Compound	Space group	Functional	Polycrystalline shear wave velocity [km s⁻¹]	Elastic Debye temperature θ_D [K]
V4CoRu3	Im-3m, no. 229	PET-OMat-S (machine-learned potential)	2.872	405.9